{"formula": "monoclinic Na3GaO3", "sg": "C2/m, #12", "xc": "PBEsol", "mean distance from the Na site to its first shell of neighbours [Å]": 2.504}
{"formula": "monoclinic Na2H2PCl", "sg": "Pm, #6", "xc": "PBE+D3(BJ)", "mean distance from the Na site to its first shell of neighbours [Å]": 2.538}